When monoclinic Fe2Ni6Pt in C2/m, No. 12 is calculated with r²SCAN + spin-orbit coupling, the μ_orb of Fe (spins ∥ b) is 0.059 μ_B, the μ_orb of Pt (spins ∥ b) is 0.109 μ_B, the μ_orb of Fe (spins ∥ [0.46 0 1]) is 0.057 μ_B and the μ_orb of Pt (spins ∥ [0.46 0 1]) is 0.117 μ_B. We ran r²SCAN + spin-orbit coupling on free carriers (electrons) in rhombohedral ordered In0.5Ga2.5As2 in R3m, No. 160 (remark: The undoped crystal's own electrons and holes change the coefficient by 10 μV/K or more up to 10²¹ per cm³ at 300 K, up to 10²¹ at 600 K and up to 10²¹ at 900 K, and the second set's often at heavier doping and lower temperature too. Those values hang on the overlap, and on giving electrons and holes the same relaxation time. r2SCAN can close a real gap. HSE06 gives these bands no gap) and found that its peak thermoelectric power factor per relaxation time at 300 K is 0.23 ×10¹⁰ W/(m K² s). When Sb on Sn's site in SrSn(PO4)2 in C2/c (in the growth that favours it most) is calculated with r²SCAN with HSE06 band edges, the formation energy (EF = Eg/2) is 0.29 eV. We ran r²SCAN+rVV10 on orthorhombic Sr2AuAs in Amm2, No. 38 and found that its principal EFG component Vzz at the Au site is 39.4 ×10²¹ V/m², its electric field gradient asymmetry η at the gold nucleus is 0.23, its magnitude of the Au quadrupole coupling constant is 522 MHz and its max. NQR freq. (Au) is 263 MHz. We ran HSE06 + spin-orbit coupling on monoclinic Ba2P7Cl in P21/m, No. 11 and found that its undoped thermopower S at 900 K with relaxation time inversely proportional to the DOS is -168 μV/K. When Cr3Ni12Al in P4/mmm is calculated with r²SCAN + spin-orbit coupling, the magnetocrystalline anisotropy constant is 0.093 MJ/m³, the E_MCA is 0.034 meV per magnetic atom, the magnetic anisotropy field HK is 0.62 T, the dimensionless magnetic hardness (κ) is 0.91 and the upper limit of the energy product is 28 kJ/m³. We ran r²SCAN on the 189Os Mössbauer effect in rhombohedral Ce2Ni3Os in R-3m, No. 166 and found that its Os quadrupole interaction eQV_zz is -23.84 mm/s, its principal EFG component Vzz at the Os site is -33.5 ×10²¹ V/m² and its electric field gradient asymmetry η at the osmium nucleus is 0.00. When an oxygen-on-nitrogen antisite in monoclinic Hf3O3N2 in Cm, No. 8 (site 2a at 0.16 0 0.51, in the growth that favours it most) is calculated with r²SCAN with HSE06 band edges (remark: further charges may be stable), the charge-state +1 formation energy (EF at the VB maximum) is -2.56 eV. We ran r²SCAN + spin-orbit coupling on FeCoAs4 in P2/m and found that its μ_orb of Fe (spins ∥ [0.78 0 1]) is 0.013 μ_B, its μ_orb of Co (spins ∥ [0.78 0 1]) is 0.037 μ_B, its μ_orb of Fe (spins ∥ b) is 0.015 μ_B and its μ_orb of Co (spins ∥ b) is 0.019 μ_B. When CaCoIr2Ga4 in R-3m is calculated with r²SCAN, the principal EFG component Vzz at the Ir site is -2.05 ×10²¹ V/m², the electric field gradient asymmetry η at the iridium nucleus is 0.78, the magnitude of the Ir quadrupole coupling constant is 40.4 MHz and the max. NQR freq. (Ir) is 22.1 MHz. When rhombohedral In2CrVO6 in R3, No. 146 is calculated with r²SCAN+U, the √⟨u_c²⟩ of In at 298 K is 0.070 Å, the rms vibrational amplitude of indium in a direction perpendicular to c at 298 K is 0.062 Å, the √⟨u_c²⟩ of Cr at 298 K is 0.060 Å, the rms vibrational amplitude of chromium in a direction perpendicular to c at 298 K is 0.057 Å, the √⟨u_c²⟩ of V at 298 K is 0.063 Å and the rms vibrational amplitude of vanadium in a direction perpendicular to c at 298 K is 0.059 Å. We ran r²SCAN with HSE06 band edges on Cl on O's site in BaZn(BO3)F in P-6 (in the growth that favours it most) and found that its charge-state +1 formation energy (EF at the VB maximum) is -0.23 eV.